Computed values

According to r2SCAN, Ca2IrO4 (space group I4/mmm) has an average DOS within approximately ±0.2 eV of the Fermi level of 0.496 states/eV per atom. At the BEEF-vdW level, the Mn-Fe-Ni compound Mn2Fe2Ni3 (space group R3m) (at 10 GPa) shows an average DOS within approximately ±0.2 eV of the Fermi level of 1.376 states/eV per atom, a spin polarization near E_F of -3.68 % and a largest on-site spin moment of 1.919 μB. According to PBEsol, the Fe-Ga-In compound FeGaIn (space group Pmmm) has an average DOS within approximately ±0.2 eV of the Fermi level of 0.741 states/eV per atom, an average electron speed at the Fermi level of 3.966 10⁵ m/s and a largest on-site spin moment of 0.117 μB. According to r2SCAN, LaCuGe (lanthanum copper germanide) (space group P-6m2) (+1.5% equibiaxial strain in (0001)) has an average DOS within approximately ±0.2 eV of the Fermi level of 0.491 states/eV per atom, an average electron speed at the Fermi level of 2.568 10⁵ m/s, an E(ε) − E(0) of 6.027 meV/atom and a mean in-plane normal stress in the tension-positive convention of 2.853 GPa.